Simulation summary

We ran DFT-PBEsol on Pt<sub>2</sub>Al<sub>3</sub> (space group P-3m1, trigonal) (-2% uniaxial strain parallel to [11-20]) and found that its theoretical E<sub>g</sub> is 0.00 eV.

We ran evGW0@r2SCAN on NaNbWO<sub>6</sub> (space group P-42<sub>1</sub>m, tetragonal) ((001) biaxial strain, ε<sub>∥</sub> = +1%, ε<sub>⊥</sub> = 0) and found that its theoretical E<sub>g</sub> is 4.14 eV.